Computed values

Compound & Symmetry & System & Functional & Remark & Result & observed \\
\hline
MnVO4 & - & (100) film, thickness ≈ 10 Å, indexed as {110} in the underlying tetragonal cell & DFT (PBE) & - & E_vac − E_F 6.45 eV & - \\
Ti3GeO8 & Immm, orthorhombic & - & rigid-ion Morse (force field) & doubtful: the cell and its end members may not have kept one structure & GeO2–TiO2 mixing energy (P42/mnm endmembers as reference) 7.829 meV per atom & - \\
YSc3B8 & P6/mmm, hexagonal & - & vdW-DF-C09 & doubtful: it includes the strain energy of another functional's geometry & ScB2–YB2 mixing energy (P6/mmm endmembers as reference) 24.30 meV per atom & - \\
Ga3P2As & Cm, monoclinic & (010) surface plane, thickness t = 11.7 Å & DFT (LDA) & - & ionization potential (IP) 5.35 eV & - \\
PtNiSi2 & Pmc21 & (010) surface, 17.3 Å film & DFT (PBEsol) & - & specific surface energy 2.32 J/m2 & - \\
ordered In0.5Al0.5N & P3m1, trigonal & neutral H_i center, cell size N_atoms = 36 & PBE+D3(BJ) & doubtful & net μ_spin per cell 0.111 Bohr magnetons; maximum site-projected spin moment 0.017 Bohr magnetons & - \\
InAl2AsSb2 & I-4m2 & - & DFT (LDA) & - & calculated direct band gap 0.372 eV & - \\
ordered Cs2Sb1.5As0.5P & Cm, monoclinic & - & DFT (LDA) & doubtful: it includes the strain energy of another functional's geometry & enthalpy of formation -0.35 eV atom⁻¹ & - \\
ordered In0.8Al0.2As0.4Sb0.6 & Cm, monoclinic & (010) surface plane, thickness t = 4.5 Å & DFT (PBEsol) & - & calculated bandgap energy 1.30 eV & - \\
Ti2NbN3 & I4/mmm, tetragonal & Ta_Nb center, substitution level 1/5 & PET-MAD-S 1.6 (machine-learned potential) & - & ΔE_sub -0.03 eV & - \\
rock-salt lead sulphide & - & (001) surface plane, thickness t = 11.8 Å & HSE06@PBE & - & ionization potential (IP) 4.66 eV & PbS (Fm-3m): ionisation energy = 5 eV (photoemission threshold) \\
zinc monoxide & P42/mnm, tetragonal & neutral v_O center, +3% biaxial strain in the (001) plane, 32-atom supercell & DFT (PBEsol) & - & average displacement of first-nearest-neighbor atoms away from the defect site -0.148 angstrom; displacement d_max of the most displaced host atom 0.233 angstrom & - \\
thallous chloride & Fm-3m, cubic & (001) surface plane, thickness t = 16.3 Å & DFT (PBEsol) & doubtful: it includes the strain energy of another functional's geometry & specific surface energy 0.10 J/m2 & - \\
B4N3P & Cm, monoclinic & (010) surface plane, thickness t = 6.8 Å & DFT (LDA) & - & ionization potential (IP) 5.93 eV & - \\
SrLiFeO3 & P2/m, monoclinic & F_O center (site 4 of 4), x_F = 16.7% & DFT (PBEsol) & doubtful & spin polarization near the Fermi level -88.72 % & - \\
SnBi & I-4m2, tetragonal & (100) surface plane, thickness t = 15.5 Å & DFT (r2SCAN) & doubtful: it includes the strain energy of another functional's geometry & specific surface energy 0.30 J/m2 & - \\